{"compound": "Ag13OsO6", "space_group": "Fm-3c, no. 226", "method": "r²SCAN, from the optical spectrum", "ħω_p (Drude) [eV]": 2.57}
{"compound": "SrCuO2", "space_group": "Cmcm", "method": "r²SCAN, from the optical spectrum", "ħω_p (Drude) [eV]": 3.17}
{"compound": "Ca2Pd", "space_group": "Pnma", "system": "wavelength: 633, thickness: 10", "method": "PBEsol, from the optical spectrum", "ħω_p (Drude) [eV]": 2.92}
{"compound": "Pd6AlSe2", "space_group": "I4mm, no. 107", "method": "r²SCAN, from the optical spectrum", "ħω_p (Drude) [eV]": 2.89}